Computed values

At the PET-OMAD-S (machine-learned potential) level, a (112̄0)-oriented surface of rhombohedral PbSnSe₂ [#166] (8.5 Å thick layer) shows a specific surface energy of 0.31 J/m².
According to DFT (LDA), a (010)-oriented surface of monoclinic In₄AlP₃As₂ [#8] (4.2 Å thick layer) (remark: doubtful: it includes the strain energy of another functional's geometry) has a specific surface energy of 0.68 J/m².
At the DFT-PBE level, a (110)-oriented surface of rock-salt LiCl [#225] (19.7 Å thick layer) (remark: doubtful: it includes the strain energy of another functional's geometry) shows a specific surface energy of 0.30 J/m².
At the DFT-PBEsol level, the (100) surface of Ga2AlAs2Sb [Pmn21] (6.2 Å film) shows a specific surface energy of 0.70 J/m².
According to optB88-vdW, a (112̄0)-oriented surface of rhombohedral ordered Zr₀.₅Ti₀.₅N [#166] (6.3 Å thick layer) (remark: doubtful: it includes the strain energy of another functional's geometry) has a specific surface energy of 2.99 J/m².
At the PBE+D3(BJ) level, the (11-20) surface of Ba2HF3 [R3m] (6.6 Å film) (remark: doubtful: it includes the strain energy of another functional's geometry) shows a specific surface energy of 0.62 J/m².
At the DFT-PBE level, the (001) surface of GeSiO4 [P21/c] (9.4 Å film) shows a specific surface energy of 1.35 J/m².
According to PET-MAD-S 1.6 (machine-learned potential), a (112̄0)-oriented surface of rhombohedral RbScO₂ [#166] (6.4 Å thick layer) has a specific surface energy of 0.80 J/m².
According to PBE+D3(BJ), the (100) surface of Mg2Sn3O8 [C2/m] (14.8 Å film) (remark: doubtful: it includes the strain energy of another functional's geometry) has a specific surface energy of 0.86 J/m².
At the MACE-MPA-0 (machine-learned potential) level, a (100)-oriented surface of orthorhombic TiNiGeSi [#31] (3.8 Å thick layer) shows a specific surface energy of 1.19 J/m².
At the SevenNet-l3i5 (machine-learned potential) level, the (11-20) surface of eta-Hf3N2 [R-3m] (6.4 Å film) shows a specific surface energy of 1.62 J/m².
At the DFT-PBE level, the (010) surface of Ba2BiTaO6 [C2/m] (12.2 Å film) shows a specific surface energy of 0.59 J/m².
According to PET-MAD-S 1.6 (machine-learned potential), the (001) surface of CuAu2 [C2/c] (9.1 Å film) has a specific surface energy of 1.00 J/m².
At the DFT-PBE level, a (112̄0)-oriented surface of rhombohedral InGaS₃ [#161] (9.5 Å thick layer) (remark: doubtful: it includes the strain energy of another functional's geometry) shows a specific surface energy of 0.30 J/m².
According to DFT-PBEsol, a (112̄0)-oriented surface of ferroelectric LiTaO₃ (7.8 Å thick layer) (remark: doubtful: it includes the strain energy of another functional's geometry) has a specific surface energy of 1.45 J/m².
According to DFT-PBE, a (100)-oriented surface of tetragonal Pb₄SnS₅ [#139] (6.3 Å thick layer) has a specific surface energy of 0.50 J/m².
At the DFT-r2SCAN level, the (110) surface of Pb4SnSe5 [I4/mmm] (12.1 Å film) (remark: doubtful: it includes the strain energy of another functional's geometry) shows a specific surface energy of 0.19 J/m².
According to DFT-PBE, a (112̄0)-oriented surface of trigonal AgCuI₂ [#156] (10.8 Å thick layer) (remark: doubtful: it includes the strain energy of another functional's geometry) has a specific surface energy of 0.05 J/m².
According to DFT-PBEsol, the (100) surface of Ni2GaSb [Pmn21] (3.6 Å film) has a specific surface energy of 1.23 J/m².
At the DFT-r2SCAN level, the (001) surface of Hf2N2O [C2/c] (4.8 Å film) shows a specific surface energy of 2.27 J/m².
According to DFT-PBEsol, the (110) surface of NbCo2Al [P4/mmm] (7.9 Å film) (remark: doubtful: it includes the strain energy of another functional's geometry) has a specific surface energy of 2.65 J/m².
At the DFT-PBEsol level, the (010) surface of Ga2AlAsSb2 [Imm2] (8.5 Å film) shows a specific surface energy of 0.60 J/m².
At the rigid-ion Morse (force field) level, a (100)-oriented surface of monoclinic MgSiO₃ [#12] (10.3 Å thick layer) shows a specific surface energy of 1.23 J/m².
At the PET-OMat-S (machine-learned potential) level, a (100)-oriented surface of orthorhombic MnAs [#62] (10.8 Å thick layer) shows a specific surface energy of 1.60 J/m².